Simulation summary

Crystal  Space group  System  Method  Remark  Result
amorphous multicomponent oxide with In, Ga and Zn cations in a mole ratio of 1:3:6  -  Zn atom (bonded to 4 O; 3.45 Å from the defect) at an O vacancy holding one H (charge -1; as H on metal; the missing O was bonded to 2 In, 1 Ga and 1 Zn; nearest metals In at 2.0 Å, Zn at 2.0 Å, Ga at 2.5 Å, In at 2.6 Å and Zn at 3.1 Å)  r²SCAN  such values missed their lab check; a learned potential made the glass; the structure isn't a minimum in HSE06; metals trap two of the electrons, and in HSE06 such forms are almost never as stable as charge +1; includes a lasting rearrangement of the glass  QCC C_Q for Zn-67 51.8 MHz; electric field gradient asymmetry parameter 0.15
dissociation of adsorbed CH2CH2OH into adsorbed CHCH2OH and H on Ru(0001)  -  -  RPBE//rev-vdW-DF2  -  activation barrier relative to the adsorbed reactant 0.38 eV
bare NiSi(010) slab cut from the Pnma cell with b as its shortest edge  -  MoCl5 adsorbed on a full inhibitor layer of aniline (bound by aniline → C6H6N* + H*; 2.7 per nm²), lateral cell area: 1.13 nm²  r2SCAN+rVV10  the slab has a lower form  minimum interatomic distance between Cl of the adsorbed molecule and H of the inhibitor layer 2.42 Å; nearest-neighbor distance from the molecule's Cl to surface Ni 2.41 Å; nearest-neighbor distance from the molecule's Cl to surface Si 2.27 Å; precursor Mo height above the top non-hydrogen atom of the undisturbed layer -0.7 Å; Bader net charge of the adsorbate -1.34 e
the reaction AlH(CH3)2I* → AlH(CH3)I* + CH3* on Al-terminated θ-CuAl2(001)  -  -  rev-vdW-DF2  this method puts whole depositions too far uphill  ΔrE for separately adsorbed species -0.17 eV
H-terminated Si(100)-(2×1) (one H per dimer atom)  -  etch step (*O)(*Si)(*SiH)SiF + HF(g) + H2O(g) → (*O)(*SiH)SiF2 + *SiH + H2O(g) (HF breaking the Si-Si back bond, with H2O as the proton's relay; O inserted in one of its back bonds), periodic slab with a lateral area of 1.18 nm²  rev-vdW-DF2//r2SCAN+rVV10  r2SCAN+rVV10 missed its lab check on barriers; a higher saddle may lie on the way; the saddle covers only a later part of the step  E(TS) − E(adsorbed reactants) 0.93 eV; TS energy relative to isolated reactants 0.09 eV
α-quartz germanium oxide  P3_121  magnesium replacing germanium, at the chemical-potential limit giving the lowest formation energy, Δμ(Mg) = -5.38 eV, Δμ(Ge) = -3.08 eV (elemental references)  r2SCAN with HSE06 band edges + a polaron self-interaction correction  not checked against measurements  defect formation energy at the valence band maximum (q = -1) 7.12 eV; energy of defect formation with the Fermi level at the gap centre 4.37 eV
zinc blende indium(III) arsenide  -  gold replacing indium  r2SCAN+rVV10  this charge state isn't settled  distance between Au and its nearest neighbor As in the 0 charge state 2.50 Å; off-center distance of the Au dopant, charge state 0 0.06 Å
Sc in place of one Al atom in the top plane of the Al/Sc-terminated Al3Sc(111) surface  -  -  rev-vdW-DF2  -  h_Sc above the clean-surface top atomic plane 0.24 Å; shift of Sc from its lattice site 0.24 Å; nearest-neighbor Sc–Al distance 2.95 Å; r(Sc–Sc) to the nearest neighbouring Sc atom 2.97 Å; Bader net atomic charge Q(Sc) 0.99 e; maximum displacement of the host atoms 0.08 Å